At the SCAN level, InAg₄Y (space group F-43m) (remark: doubtful) shows an electronic DOS in a window of about ±0.4 eV centered on the Fermi energy of 0.104 states/eV per atom.

At the DFT (PBEsol) level, the (11-20) facet of HgCd₂S₂Se (space group P3m1) (8.5 Å film) shows an ionization potential of 5.8 eV.

According to AM05, palladium substituting for platinum in NiPtTi₂Si₂ (space group Pmn2₁) (1 in 4) (remark: doubtful: the average over energy may be far from the value at the Fermi level itself, and can even change the other way) has an electronic DOS in a window of about ±0.4 eV centered on the Fermi energy of 0.499 states/eV per atom.

At the DFT (PBE) level, the (1 1 0) facet of TaScGe₄ (space group F222) (8.9 Å film) shows a γ_surf of 1.5 J/m^2.

At the DFT (PBEsol) level, the (0 1 0) facet of RuAs₄ (space group P2₁/c) (5.1 Å film) (remark: doubtful: it includes the strain energy of another functional's geometry) shows a γ_surf of 0.9 J/m^2.

According to HSE06@PBE, a 2D sheet of BiSbSeTe₂ (space group C2/m) (1 layer) has an ionization potential of 5.3 eV.

At the DFT (PBE) level, a neutral missing magnesium atom in a sheet of SnMg₂Br₆ (27-atom cell) shows an ionization potential of 6.4 eV.

At the SCAN level, a neutral Se vacancy in a sheet of HfSSe (36-atom cell) (remark: doubtful) shows a total spin magnetic moment of the cell of 0.500 μ_B and a largest local spin magnetic moment μ_spin of 0.051 μ_B.

At the DFT (PBE) level, the (1 1 0) facet of HgNa₂O₂ (space group I4/mmm) (4.9 Å film) shows an ionization potential of 4.7 eV.

At the DFT (LDA) level, fcc Pt (remark: doubtful) shows an electronic DOS in a window of about ±0.4 eV centered on the Fermi energy of 1.463 states/eV per atom.

At the SevenNet-0 (machine-learned potential) level, a neutral missing aluminum atom in ordered CuAl₀.₅Ga₀.₅S₂ (space group P-3m1) (32-atom cell, from the pure elements) shows a formation energy E_f of 3.9 eV.

According to vdW-DF2, Mo₂W (space group C2/m) has an electronic DOS in a window of about ±0.2 eV centered on the Fermi energy of 0.564 states/eV per atom.

According to r2SCAN+D3(BJ)-ATM, a sheet of SnPtSe4 (space group C2/m) (1 layer) has an EA of 4.7 eV.

According to DFT (LDA), the (11-20) facet of 2H-InCuO₂ (6.6 Å film) (remark: doubtful: it includes the strain energy of another functional's geometry) has a γ_surf of 1.1 J/m^2.

According to DFT (PBE), the (1 0 1) facet of alpha-WSi₂ (9.0 Å film) has a ⟨dNN⟩ of 2.566 Å, a slab thickness between the outermost nuclei of 7.764 Å and a closest atom–atom distance of 2.547 Å.

According to HSE06@PBE, a neutral Sb-on-As antisite (site 2 of 2) in Al2AsSb (space group C222) (24-atom cell) has a theoretical largest energy gap near the Fermi level of 1.582 eV and a theoretical ε(lowest unoccupied) − ε(highest occupied) of 1.582 eV.

At the DFT (PBE) level, neutral antisite aluminum on the gallium sublattice in ordered Ga₀.₅Al₁.₅O₃ (space group R3) (40-atom cell, from the pure elements) shows a formation energy E_f of -3.0 eV.

According to DFT (LDA), In10AlGaN12 (space group I-42m) (remark: doubtful: it includes the strain energy of another functional's geometry) has a mixing energy relative to In₅AlN₆ and In₅GaN₆ in the P-4m2 structure of 0.089 meV atom⁻¹.

According to DFT (PBEsol), the (1 1 0) facet of CuNiO₄ (space group Imma) (4.0 Å film) has a γ_surf of 0.8 J/m^2.

At the DFT (PBE) level, the (110) surface of ScInN2 (space group P4/mmm) (4.6 Å film) shows an EA of 3.7 eV.

According to DFT (r2SCAN), a 2D sheet of PtSnS₄ (space group C2/m) (2 layers) has a direction-averaged hole mass mh (harmonic mean) of 0.450 m₀.

At the HSE06@PBE level, the (010) surface of Ge2NPO (space group Cc) (9.3 Å film) shows an ionization potential of 6.2 eV.

According to DFT (PBE), the (11-20) surface of InGaAlP3 (space group P3m1) (4.0 Å film) has an ionization potential of 5.7 eV.

According to DFT (PBEsol), the (0 0 1) facet of β-MoB (space group Cmcm) (4.6 Å film) has a ⟨dNN⟩ of 2.009 Å, a slab thickness between the outermost nuclei of 2.957 Å and a closest atom–atom distance of 1.773 Å.

At the DFT (PBEsol) level, GaCuSeS (space group P4/mmm) shows a unit-cell edge length a of 3.603 Å, a cell parameter along the c axis of 5.136 Å, a calculated density of 6.085 g/cm³, a ⟨dNN⟩ of 2.548 Å, an avg. distance from Se to its 6 NNs of 2.554 Å and an avg. distance from S to its 6 NNs of 2.554 Å.

According to BLYP, TaNbVN3 (space group Amm2) has an electronic DOS in a window of about ±0.4 eV centered on the Fermi energy of 0.164 states/eV per atom.

According to HSE06@PBE, the (1 1 0) facet of zinc-blende GaN (space group F-43m) (6.4 Å film) has an EA of 3.9 eV. Experimentally, GaN (wurtzite, P63mc) has an electron affinity of 4.1 eV (298 K).

According to DFT (PBEsol), the (0 1 0) facet of ordered Mg₀.₂₅Cd₀.₅Zn₀.₂₅S (space group Cm) (4.0 Å film) has a theoretical lowest direct bandgap of 2.783 eV.

At the DFT (PBE) level, Ir₂MoTaSi₂ (space group Pmc2₁) shows a magnetic moment per atom of 0.1 μB per atom.

According to DFT (PBEsol), phosphorus substituting for molybdenum in MoSiC₂ (space group P-4m2) (1 in 8) (remark: doubtful: it includes the strain energy of another functional's geometry) has an energy of substitution of -1.0 eV.

At the WC level, a 2D sheet of Ge₃H (with Br for the outermost H) shows an ionization potential of 5.4 eV.

At the PET-MAD-S 1.6 (machine-learned potential) level, VTa₂C₃ (space group Immm) shows a transverse acoustic velocity vT in polycrystalline form of 3.653 km s⁻¹ and a ΘD (elastic) of 551.7 K.